Computed values

Task: estimate the r²SCAN result for K$_2$SrP$_4$O$_{12}$ in I$\bar{4}$.
Answer: principal EFG component V$_{zz}$ at the K site -2.16 ×10²¹ V/m², asymmetry parameter of the electric field gradient at K 0.16, magnitude of the K quadrupole coupling constant 3.15 MHz, highest NQR transition frequency for K 1.58 MHz, principal EFG component V$_{zz}$ at the Sr site 0.28 ×10²¹ V/m² and asymmetry parameter of the electric field gradient at Sr 0.00

Task: estimate the r²SCAN result for MgTiAu$_2$ in Pmmm.
Answer: bulk resistivity times mean free path along the axis where the product is largest 16.9 ×10⁻¹⁶ Ω m² and degree of transport spin polarisation -24 %

Task: estimate the r²SCAN result for Ta$_4$Mn in I4/m.
Answer: compression modulus 217 GPa

Q: What does r²SCAN give for Tl(HF)$_2$(AsF$_6$) in C2/m?
A: The Tl 6s orbital occupancy per atom is 2.0, the band center ε_6s − E$_{VBM}$ of occupied Tl states is -0.98 eV, the Tl 6p orbital occupancy per atom is 0.3, the band center ε_6p − E$_{VBM}$ of occupied Tl states is -2.97 eV, the As 4s orbital occupancy per atom is 0.6 and the band center ε_4s − E$_{VBM}$ of occupied As states is -9.47 eV.

Q: What does r²SCAN give for Fr2YbF6 in P-62m?
A: The average Bader volume per Fr atom is 35.6 Å³, the average Bader volume per Yb atom is 11.3 Å³ and the average Bader volume per F atom is 14.3 Å³.

Task: estimate the r²SCAN result for ZnS in P3m1.
Answer: valence-band hole effective mass within the ab plane 1.1 m0 and m$_h$* (∥ c) 1.7 m0
Experiment gives ZnS (hexagonal) a hole mass of 0.49 m_e (in the basal plane, heavy hole) and a hole mass of 1.4 m_e (along c, heavy hole).

Task: estimate the r²SCAN result for VMoNi2 in P4/mmm.
Answer: average QTAIM charge of V 0.95 e, average QTAIM charge of Mo 0.23 e and average QTAIM charge of Ni -0.59 e

Q: What does r²SCAN give for Ti$_2$Rh$_3$ in I4/mmm?
A: The mean imaginary dielectric constant ε₂ due to interband transitions at wavelengths of 800 to 2500 nm is 34.

Q: What does r²SCAN give for ordered PtSe$_{0.5}$S$_{0.5}$ in P$\bar{4}$m2?
A: The atomic volume is 20.1 Å3/atom.

Task: estimate the r2SCAN+rVV10 result for Tl$_3$InSn$_3$S$_8$ in R$\bar{3}$m.
Answer: L* (CIELAB colour) 61, a* 4, CIELAB b* 1 and CIELAB chroma C* 4

Task: estimate the r²SCAN result for ThTiPt4Al2 in R-3m.
Answer: Pt 5d orbital occupancy per atom 8.9, mean energy of the filled platinum 5d states measured from the Fermi level -4.27 eV, Al 3p orbital occupancy per atom 2.3 and mean energy of the filled aluminum 3p states measured from the Fermi level -4.09 eV

Q: What does r²SCAN give for Ba$_6$AuIn in R$\bar{3}$?
A: The heat of formation is -0.30 eV/atom.

Task: estimate the r²SCAN result for YTi$_4$Rh$_5$ in P4/mmm (remark: metallic, and in good metals electrons carry most of the heat).
Answer: B/G 4.32, P-wave velocity V$_P$ 5.21 km s⁻¹, sound velocity v$_T$ (shear mode) 2.19 km s⁻¹, mean sound speed 2.48 km s⁻¹, Debye characteristic temperature 294 K and κ$_{min}$ 0.85 W/m-K

Task: estimate the r²SCAN result for BaZn$_{11}$ in I4$_1$/amd.
Answer: heat of formation -0.19 eV/atom

Task: estimate the r2SCAN with spin–orbit coupling result for ScV2O4 in I41/amd.
Answer: vanadium orbital moment m$_{orb}$ for S ∥ c -0.014 μB and orbital moment μ$_L$ of V for spins parallel to the a axis -0.033 μB

Q: What does r²SCAN give for Ca$_2$Pt$_2$In$_3$ in C2/m?
A: The real part of the dielectric constant at a wavelength of 633 nm is -6.4 and the Im(ε) at 633 nm is 16.

Q: What does HSE06 give for Cs$_2$KRuF$_6$ in Fm$\bar{3}$m?
A: The calculated band gap is 2.66 eV.

Task: estimate the r²SCAN result for Cu2Al6O5(BO3)4 in Cm.
Answer: modulus of rigidity (G) 79.4 GPa, E-modulus 199 GPa, Poisson's ratio (μ) 0.25, D$_{calc}$ 3.16 g cm⁻³, incompressibility K 134 GPa and universal elastic anisotropy (A$_U$) 0.56

Task: estimate the r²SCAN result for ordered Hf$_{0.5}$Zr$_{1.5}$CTe in P3m1.
Answer: heat of formation -1.02 eV/atom

Q: What does r²SCAN give for La5Rh2Pd2 in Cmce?
A: The density of states at the Fermi level is 0.50 per eV per atom.

Task: estimate the r2SCAN+rVV10 result for Sr4PtAsO in I4mm.
Answer: magnitude of the O quadrupole coupling constant 2.47 MHz and highest NQR transition frequency for O 0.740 MHz

Task: estimate the r²SCAN result for Ca3Ag4Si4 in Immm.
Answer: Ca-3d N(E$_F$) per eV per Ca atom 0.33, Ag-4d N(E$_F$) per eV per Ag atom 0.098 and Si-3p N(E$_F$) per eV per Si atom 0.63

Q: What does r²SCAN give for Ca$_2$YCu$_9$ in P6$_3$/mmc?
A: The 400–700 nm absorption cross section per volume of a sphere in water in the small-particle limit is 28 μm²/μm³ and the 700–1350 nm absorption cross section per volume of a sphere in water in the small-particle limit is 3.5 μm²/μm³.

Task: estimate the r2SCAN with spin–orbit coupling result for Sn2OClF in Cmme.
Answer: energy separation of the spin-split valence bands 0.00 meV, k-linear spin-splitting coefficient of the valence band 0.00 eV Å, conduction band spin-splitting energy 0.00 meV and conduction band spin splitting parameter α$_c$ 0.00 eV Å

Q: What does r²SCAN give for Ti$_7$S$_{12}$ in P$\bar{1}$?
A: The compression modulus is 63 GPa.

Task: estimate the r2SCAN+U+rVV10 result for BaCo$_2$Cl$_6$ in C2/c.
Answer: average QTAIM charge of Ba 1.63 e, average QTAIM charge of Co 1.23 e and average QTAIM charge of Cl -0.68 e

Q: What does r2SCAN+rVV10 give for CsLa$_2$CuTeS$_3$ in Cmcm?
A: The effective hole mass parallel to a is 2.0 m0, the m$_h$* (∥ c) is 3.1 m0 and the hole mass along the b-axis is 17 m0.

Task: estimate the r²SCAN result for PdAu$_6$Zn$_2$ in C2/m.
Answer: density of states at the Fermi level 0.30 per eV per atom

Task: estimate the r2SCAN+U result for Co$_3$O$_2$F$_4$ in P2$_1$/c.
Answer: Co 3d orbital occupancy per atom 6.9, band center ε_3d − E$_{VBM}$ of occupied Co states -3.78 eV, O 2p orbital occupancy per atom 5.0, band center ε_2p − E$_{VBM}$ of occupied O states -2.87 eV, F 2p orbital occupancy per atom 5.7 and band center ε_2p − E$_{VBM}$ of occupied F states -4.37 eV

Q: What does r²SCAN give for ordered Mg$_{0.5}$Hg$_{0.5}$SeO$_4$ in C2/m?
A: The electron density-of-states effective mass is 0.49 m0, the effective DOS N$_c$ (T = 300 K) is 8.5e+18 per cm³, the energy separation between the two lowest conduction bands is 2.51 eV, the hole effective mass m$_p$* is 3.1 m0, the density-of-states mass m$_d$* for holes is 7.3 m0 and the effective density of states for holes at room temperature is 4.9e+20 per cm³.

Q: What does r2SCAN+rVV10 give for C16H11FO4 in P-1?
A: The atomic volume is 9.5 Å3/atom.

Task: estimate the HSE06 result for NbFeOsAl in F$\bar{4}$3m.
Answer: calculated direct gap E$_g$^dir 0.93 eV, calculated band gap in the presence of spin-orbit coupling 0.85 eV and calculated direct band gap with SOC 0.85 eV